formula & space group & case & theory & remark & result \\
\hline
4H-SiC & P63mc & interstitial C, net spin 2 μB at charge 0 and 1 μB at charge -1, in a metastable form at charge -1 & HSE06 + one-dimensional multiphonon theory & the spin is unsure; such values missed their lab check badly, and real capture can be far faster & electron capture cross section by direct multiphonon emission at 300 K for the defect in charge state 0 2.4e-15 cm²; electron capture cross section by direct multiphonon emission at 150 K for the defect in charge state 0 3.5e-15 cm²; electron capture cross section by direct multiphonon emission at 450 K for the defect in charge state 0 1.9e-15 cm²; direct multiphonon electron capture coefficient at 300 K for the defect in charge state 0 4.8e-08 cm³/s; thermal activation energy of σ$_{n}$ near 300 K, electron capture at q = 0 -0.01 eV \\
wurtzite GaN & P63mc & Ir on Ga's site, net spin 1 μB at charge +1 and 2 μB at charge 0 & r²SCAN + one-dimensional multiphonon theory with HSE06 coupling & other routes probably dominate; such values missed their lab check badly, and real capture can be far faster & electron capture cross section by direct multiphonon emission at 300 K for the defect in charge state +1 5.8e-14 cm² \\